DFT results

formula & space group & case & theory & volume per atom [Å3/atom] \\
\hline
Li$_9$Sn$_4$ & P6$_3$/mmc & (0001)-plane biaxial strain: -0.8% & PET-MAD-S 1.6 (machine-learned potential) & 18.6 \\
ZrNbN$_2$ & I4$_1$/amd & (001)-plane biaxial strain: +1% & DFT (LDA) & 11.1 \\